Calculated properties

## amorphous multicomponent oxide with In, Ga and Zn cations in a mole ratio of 5:1:6, In atom (neighbours O at 2.10, 2.13, 2.17, 2.20 and 2.22 Å; nearest metal Zn at 2.99 Å; 2.16 Å from the defect) at an O vacancy with one H 2.7 Å away (charge 0; as H on metal; the missing O was bonded to 1 In and 3 Zn; the metals nearest to the vacant site are Zn at 1.9 Å, Zn at 2.0 Å, In at 2.2 Å, Zn at 2.2 Å and Zn at 3.1 Å)
DFT-r2SCAN results
remark: not checked against measurements; a learned potential made the glass; it may ionize in a larger cell; this method's Ga and In couplings were 30 to 70% too small in two measured radicals; the isotropic part lacks core polarization; this form is never the stable one in HSE06
¹¹⁵In isotropic hyperfine coupling constant: 161 MHz
¹¹⁵In hyperfine coupling tensor principal component (smallest in magnitude): 155 MHz
A_mid(¹¹⁵In) (hyperfine principal value of intermediate magnitude): 157 MHz
largest-magnitude eigenvalue of the In-115 hyperfine matrix: 171 MHz

## single Al adatom at a type-A step edge (square microfacet) of Ag(111)
r2SCAN+rVV10 results
remark: this method missed its lab check on barriers; the adatom is metastable, as it's lower once it enters or rearranges the surface
diffusion barrier for hops on the terrace above the step: 0.059 eV
barrier to adatom hopping along the ascending step edge, on the lower terrace side: 0.410 eV
barrier for adatom descent by rolling over the step edge, from the upper-edge site: 0.386 eV
E_ES (hopping), descent saddle relative to terrace saddle: 0.334 eV
exchange barrier for interlayer transport down the step, measured from the upper-edge site: 0.012 eV
ES barrier for descent by exchange, E_saddle(step) − E_saddle(terrace): -0.041 eV

## Si3H8(a) → SiH3SiH2SiH2(a) + H(a) on Si-terminated t-MoSi2(112) predosed to a coverage of 6.5 Br atoms/nm², 1.24 nm² cell
harmonic transition-state theory on optB88-vdW//rev-vdW-DF2 results
remark: the same calculation in rev-vdW-DF2 missed its lab check on clean surfaces' barriers; the surface itself rearranges; the layer rearranges into a higher form than its reference, and a lower one may exist; the layer has a lower arrangement that the search missed
log10 of the reverse rate coefficient in s⁻¹ per surface site at 300 °C, for unit coverages of the reacting species: 3.1

## amorphous multicomponent oxide with In, Ga and Zn cations in a mole ratio of 3:2:1, Ga atom (bonded to 4 O; to 5 O without the defect; 2.97 Å from the defect) at interstitial H (charge -1; as a hydroxyl; nearest metals Ga at 2.3 Å, Zn at 2.6 Å, In at 2.7 Å, Ga at 2.7 Å and Ga at 3.0 Å)
HSE06 on r2SCAN geometries results
remark: such values missed their lab check; a learned potential made the glass; it may ionize in a larger cell; metals trap two of the electrons, and in HSE06 such forms are almost never as stable as charge +1
⁷¹Ga NMR quadrupolar coupling parameter C_Q: 21.0 MHz

## α-cristobalite SiO2(101) with 4.9 single silanols per nm², band of the O-H stretch of hydrogen-bonded OH bonded to Si (one mode per cell) at the reacting site after the step O-H* + Hf(OEt)4 → O-Hf(OEt)3* + EtOH, 1.6 nm² cell
rev-vdW-DF2 results
remark: such values missed their lab check in r2SCAN+rVV10; the product may have lower forms
harmonic vibrational wavenumber ν̃: 2936 1/cm

## Ti-containing symmetric tilt CSL boundary Σ13 (510)[001] in fcc-Al, substituting for Al, 2.46 solute atoms per nm²
r2SCAN + Landauer transport results
remark: this method missed its lab check on pure metals' clean boundaries; may not be converged
change in specific resistance relative to the clean grain boundary: 0.226 fΩ m²
areal resistance: 0.524 fΩ m²
mean electron reflectivity: 43.3 %
Landauer conductance divided by cross-sectional area: 0.8266 ×10¹⁵ S/m²

## Ir (Fm-3m), adsorbed atomic O on the (111) surface, unreconstructed, with the B step (close-packed, with a triangular microfacet), on the vicinal (332) surface with terraces 12.5 Å wide, one O per 8.1 Å of step, with O in the terrace's middle, in an hcp hollow, bonded to 3 Ir of the terrace
DFT-PBEsol results
remark: not checked against measurements; on a coarse k-mesh; may be a saddle
E − E(most stable mid-terrace site): 0.16 eV

## amorphous Ga-Zn oxide (Ga:Zn = 5:1), Zn atom (bonded to 5 O at 1.91 to 2.39 Å), defect-free, quenched sample 7
LAK on r2SCAN geometries results
remark: such values missed their lab check; a learned potential made the glass; the sign means little, as η is near 1
nuclear quadrupole coupling constant C_Q of ⁶⁷Zn: -25.6 MHz

## ordered Sc0.125Al0.875N (No. 8), calcium atom occupying an aluminum lattice site (Ca_Al), an ordered alloy, on the 2a site with 4 N neighbours at a mean 1.91 Å
DD-RSH-CAM results
remark: a charge may not be stable; this method missed its lab check
(+/0) donor level above the valence band: 1.04 eV
donor ionization energy (+/0): 4.96 eV

## surface-fluorinated β-Ga2O3(010), 11.6 F nm⁻², ligand transfer F* + HBr → Br* + HF, which hands Br to a top Ga atom (originally bonded to 3 F and 2 O), 1.37 nm² cell
RPBE//r2SCAN+rVV10 results
remark: r2SCAN+rVV10 missed its lab check on barriers; the barrier may be largely the molecule's release from another site; the surface is metastable, as it has a lower form
E_a from an intermediate: 0.14 eV

## c-Si, cobalt at an interstitial site (Co_i), charge 0, spin 1/2, about D3d symmetry, nucleus: Si with 4 Si at 2.35 to 2.36 Å, 3.55 Å from the atom with the most spin, mean of 6 alike
r2SCAN on HSE06 geometries results
remark: not HSE06's ground state; the isotropic part lacks core polarization
²⁹Si isotropic hyperfine coupling constant: -2.39 MHz
axial spin-dipolar term b of the ²⁹Si A-tensor (A∥ = a_iso + 2b): -0.90 MHz

## C on Si's site near the interface of nitrided SiO2 on the polar faces of 4H-SiC, 1.1 Å into the 4H-SiC from interface 2, the C face, (000-1), of 4H-SiC against nitrided SiO2, at a site bonded to 2 C + 2 N
HISS results
remark: one site in one model; includes a wider rearrangement of the stack; its rebonding leaves an atom further out short of a bond; not converged with the cell's size; the same calculation in HSE06 missed its lab check
effective correlation energy U_eff at charge state +1: 0.75 eV

## free-standing (201) slab of antipolar orthorhombic (Pbca) Hf0.5Zr0.5O2 with 8 cation layers, indexed on a 10.0 × 5.2 × 5.1 Å cell, Hf and Zr in alternate planes, with 6 H2O taken up on each face per 75 Å² cell
one-shot HSE06 on r2SCAN+rVV10 orbitals and geometries results
remark: the same calculation in r2SCAN+rVV10 missed its lab check
surface energy σ (mean of both faces, relative to the crystal and free H2O at 0 K): -0.06 J m-2
binding energy per adsorbed H2O relative to the pristine film (negative for favorable binding): -1.223 eV

## amorphous In-Ga-Zn oxide (In:Ga:Zn = 1:1:2), O atom (bonded to 1 Ga and 2 Zn; 2.93 Å from the defect) at an O vacancy (charge 0; the missing O was bonded to 1 Ga and 2 Zn; nearest metals Zn at 1.6 Å, Ga at 1.6 Å, Zn at 2.1 Å, Zn at 3.3 Å and Ga at 3.3 Å)
LAK on r2SCAN geometries results
remark: such values missed their lab check; a learned potential made the glass; includes a lasting rearrangement of the glass
¹⁷O quadrupole coupling C_Q (eQV_zz/h): 3.48 MHz

## 2H-AlN, vanadium atom occupying an aluminum lattice site, charge 0, spin 1, about C3v symmetry, nucleus: Al with 4 N at 1.88 to 1.90 Å, 3.12 Å from the atom with the most spin, mean of 3 alike
PBEsol on HSE06 geometries results
aluminum-27 nuclear quadrupole coupling eQV_zz/h: 1.89 MHz
spin density integrated over the atom's Voronoi cell: 0.010 electrons

## regular Si-Si bond near the SiO2/strained-Si0.75Ge0.25(001) interface (lattice-matched in plane to Si), 1.5 Å into the Si0.75Ge0.25 from interface 1, total charge 0, reaction: Si-Si + H2O → Si-OH + H-Si
DFT-r2SCAN results
remark: one path at one site in one model; a route with other bond changes is lower; HSE06 and r2SCAN have different tops; not checked against measurements
E_TS − E(site⁰) − E(H2O, gas): 3.07 eV

## amorphous multicomponent oxide with In, Ga and Zn cations in a mole ratio of 2:3:1, O atom (bonded to 2 Ga and 1 Zn; 3.65 Å from the defect) at interstitial H (charge +1; as a hydroxyl; nearest metals Zn at 2.3 Å, Ga at 2.6 Å, In at 2.6 Å, In at 2.7 Å and Ga at 2.9 Å)
LAK on r2SCAN geometries results
remark: such values missed their lab check; a learned potential made the glass; the sign means little, as η is near 1
¹⁷O quadrupole coupling C_Q (eQV_zz/h): 4.15 MHz

## monoclinic HfO2(010) between TiN(001) electrodes with 7.5 more O per nm², O atom (bonded to 1 H at 1.01 Å, 1 Ti at 2.05 Å and 2 Hf at 2.33 to 2.34 Å; bonded to the added H; 2.2 Å into the monoclinic HfO2(010) from the electrode's outer plane) at H on O's site (2.0 Å into the monoclinic HfO2(010) from the electrode's outer plane) in a stack
PBEsol ΔSCF on r2SCAN geometries results
remark: atoms' shifts narrowly missed their lab check; one small model of the interface; includes a wider rearrangement of the stack; atoms move off their sites; the oxide's binding energies are probably too high
O 1s CEBE (zero at E_F, scale calibrated to one measured line): 531.07 eV

## one Ne atom on free-standing graphene with a four-atom hole (one C and its three neighbours), in its physisorption well
r2SCAN+rVV10 results
guest–midplane distance: 2.46 Å
radial distance from the surface normal through the defect centre: 0.01 Å
net Bader charge of neon: -0.01 e
closest Ne···C contact distance between guest and sheet: 3.33 Å
maximum displacement d_max of any atom in the sheet: 0.00 Å
net magnetic moment: 1 μB

## gaseous BMe2(CH2Ph), name: (benzyl)dimethylborane
binary-encounter-Bethe (BEB) theory on G0W0 levels//ωB97X-D3(BJ) results
remark: this method missed its lab check
σ_max (total electron-impact ionization): 25.7 Å²

## O vacancy with 2 added H atoms near the amorphous HfO2/amorphous SiO2 interface, 0.8 Å into the amorphous SiO2 from interface 1
DFT-HSE06 results
remark: one site in one model; this method missed its lab check
trap energy E_T − E_V for the +2/0 transition, with respect to the a-HfO2 valence band: 3.02 eV

## rock-salt MgO, palladium atom occupying a magnesium lattice site (Pd_Mg), net spin 2 μB at charge 0 and 1 μB at charge -1
DFT-r2SCAN results
remark: such values missed their lab check
Franck–Condon shift d_FC in charge state 0, from the geometry of charge state -1: 1.28 eV
HR factor, q = 0, starting at the q = -1 geometry: 20
ħω_eff, charge state q = 0, along the 0/-1 configuration coordinate: 58 meV
Franck–Condon shift d_FC in charge state -1, from the geometry of charge state 0: 1.31 eV
HR factor, q = -1, starting at the q = 0 geometry: 20
ħω_eff, charge state q = -1, along the 0/-1 configuration coordinate: 58 meV

## cleavage of Hf–O in Hf(OH)3–OAl(OH)2(H2O) by HF2⁻ (aq.), doped or mixed HfO2 cluster model, 3 further explicit waters, etchant at 1 mol/L, a path on which the metal first binds the new group
r2SCAN-D4/SMD//B3LYP-D4 results
remark: this method missed its lab check; the change with temperature is unreliable; the metal has fewer neighbors than in many solids, so may react far more easily than its film; the metal may hold too few waters; ωB97M-V's barriers on metals are below measured ones; forms with a further bridge, which can be much lower, were left out
log10 k (Eyring, per bond, k in s⁻¹, 80 °C, 1 M etchant): 7.0

## amorphous In-Ga oxide (In:Ga = 1:5), O atom (bonded to 1 In and 2 Ga at 1.85 to 2.12 Å), defect-free, quenched sample 6
LAK on r2SCAN geometries results
remark: such values missed their lab check; a learned potential made the glass
¹⁷O quadrupole coupling C_Q (eQV_zz/h): 5.22 MHz

## reaction Mo(CH2CHCH2)Cp(CO)2* → MoCp(CO)2* + CH2CHCH2* on Mo(321) precovered with 6.6 CO per nm², 1.67 nm² cell
harmonic transition-state theory on optB88-vdW//rev-vdW-DF2 results
remark: the same calculation in rev-vdW-DF2 missed its lab check on clean surfaces' barriers; an adsorbate's ring lies on the surface, and has nearly left its metal; the barrier may be far too high, as the path may not begin at the reactant's lowest pose; the saddle is mainly another motion than the bond's breaking; may be too fast, as any rise to the separated fragments isn't counted
log10 of the forward rate constant in s⁻¹ at 200 °C: 5.7
log10 of the forward rate constant in s⁻¹ at 300 °C: 7.0
log10 of the forward rate constant in s⁻¹ at 400 °C: 8.0

## beta-Si3N4 (No. 176), complex of a titanium atom occupying a silicon lattice site and a vacant nitrogen site (Ti_Si–Va_N), on the N site with 3 Si neighbours at a mean 1.73 Å, net spin 0 μB at charge +3 and 1 μB at charge +2, in a metastable form at charge +2
DFT-HSE06 results
remark: it has rearranged away from the named sites; one charge is never the lowest (negative U)
generalized coordinate change ΔQ, charge states +3/+2: 1.30 amu^½ Å
maximum atomic displacement between charge states +3 and +2: 0.13 Å

## fourth transition state in the aqueous cleavage of the Si-O bond of Si(OH)3-OH by water (helped by NH3), 3 further explicit waters, etchant at 1 mol/L, associative path; at this point: Si-O breaks
ωB97M-V/SMD//B3LYP-D4 results
Si-O WBO (bond to leaving group): 0.20
IAO-derived charge of the silicon center: 1.91 e
IAO atomic charge on the departing O atom: -0.78 e

## baddeleyite-type HfO2, complex of a barium atom occupying a hafnium lattice site and a carbon atom occupying an oxygen lattice site (Ba_Hf–C_O), charge +1, spin 1/2, on the O site with 3 Hf at a mean 2.08 Å, about C1 symmetry, nucleus: O with 1 C at 1.40 Å and 3 Hf at 2.23 to 2.40 Å, 1.4 Å from the atom with the most spin
PBEsol on HSE06 geometries results
remark: this charge is never the stable one
isotropic ¹⁷O hyperfine constant A_iso: -10.3 MHz
¹⁷O dipolar hyperfine coupling T (A∥ = a_iso + 2T): -17.2 MHz
¹⁷O quadrupolar coupling constant C_Q: -6.22 MHz
spin density integrated over the atom's Voronoi cell: 0.104 electrons

## Zn substituting for one Si atom at a depth of 1.6 Å in Ni/Si-terminated NiSi(010), axes b < a < c
BEEF-vdW on rescaled rev-vdW-DF2 geometries results
remark: the same calculation in rev-vdW-DF2 missed its lab check on pure metals
ΔE_sub (Zn from Zn(s), Si to Si(s)): 0.78 eV
segregation energy relative to the equivalent site 5.0 Å below the surface (negative if this site is favored): 0.11 eV

## product complex of the gas-phase abstraction MoCp2Cl2 + H → MoCp2Cl + HCl, doublet
PBE0-D3(BJ)//ωB97X-D3(BJ) results
remark: not checked against measurements
ΔH(298 K) relative to separated reactants: -172.6 kJ/mol

## displacement of 2 H2O from [Ge(H2O)4]²⁺(aq) by H3SiO4⁻(aq) to form [Ge(H3SiO4)(H2O)2]⁺(aq), ligand, in any protonation state: silicate
PBE0-D3(BJ)/SMD//B3LYP-D4 with 12 explicit outer waters results
remark: the same calculation in ωB97M-V/SMD missed its lab check; the method's mean absolute error on like measurements is 3.3 log units; a structure keeps a stray imaginary mode
binding constant expressed as log10 K at 25 °C: 8.8

## surface reaction HCHO* → HCO* + H* on the (111) face of rhodium at an initial methylcyclopentadienyl (MeCp) coverage of 1.9 nm⁻², 1.57 nm² cell
harmonic transition-state theory on optB88-vdW//rev-vdW-DF2 results
remark: the same calculation in rev-vdW-DF2 missed its lab check on clean surfaces' barriers
log10 of the forward rate constant in s⁻¹ at 200 °C: 12.5
log10 of the forward rate constant in s⁻¹ at 300 °C: 12.6
log10 of the forward rate constant in s⁻¹ at 400 °C: 12.7
log10 of the reverse rate coefficient in s⁻¹ per surface site at 300 °C, for unit coverages of the reacting species: 7.1